{"compound": "TiAl8", "space_group": "I4/mmm", "method": "HISS+SOC", "volume [Å³ per atom]": 16}